Computed values

Calculations on Zn₃Cd₄MgTe₈ (P3m1, #156) with r²SCAN yield a formation energy per atom of -0.60 eV/atom.
With r²SCAN, we obtain for SiGe₃ (R3m, #160) a formation energy per atom of 0.01 eV/atom.
Calculations on BiCaF₆ (P-3, #147) with r²SCAN (remark: doubtful: it includes the strain energy of another functional's geometry) yield a formation energy per atom of -2.77 eV/atom.
Calculations on Sc₃SbO₃ (C2/m, #12) with GGA-PBEsol yield a formation energy per atom of -2.83 eV/atom.
With MACE-MPA-0 (machine-learned potential), we obtain for In₅Ag₈Ni (Amm2, #38) a formation energy per atom of 0.00 eV/atom.
With PET-MAD-S 1.6 (machine-learned potential), we obtain for AgHf₂As₄ (P-4m2, #115) a formation energy per atom of -0.63 eV/atom.
Calculations on Sn₂CdMg₃O₆ (P4mm, #99) with rev-vdW-DF2 yield a formation energy per atom of -1.79 eV/atom.
Calculations on Ga7P3AsSb3 (Imm2) with GGA-PBEsol yield a formation energy per atom of 0.01 eV/atom.
Calculations on CdAuKTe₂ (P2/c, #13) with r²SCAN yield a formation energy per atom of -0.65 eV/atom.
With GGA-PBEsol, we obtain for Mg4SnTe5 (Imm2) a formation energy per atom of -0.63 eV/atom.
Calculations on Ni₂CoTa (P4/mmm, #123) with RPA@PBEsol (remark: doubtful: it includes the strain energy of another functional's geometry) yield a formation energy per atom of -0.26 eV/atom.
Calculations on Pb₂Sn₅Si₃ (Imm2, #44) with vdW-DF2 yield a formation energy per atom of 0.20 eV/atom.
Calculations on Hf2CoAl4 (Cm) with PET-OMat-S (machine-learned potential) yield a formation energy per atom of -0.28 eV/atom.
With GGA-PBEsol, we obtain for AlIn₂Sb₃ (C2/m, #12) a formation energy per atom of 0.01 eV/atom.
With r²SCAN, we obtain for Sc3SnP2 (P63/mmc) a formation energy per atom of -1.39 eV/atom.
With HSE, we obtain for Ni₃PdB₂ (Fmm2, #42) (remark: doubtful: it includes the strain energy of another functional's geometry) a formation energy per atom of -0.15 eV/atom.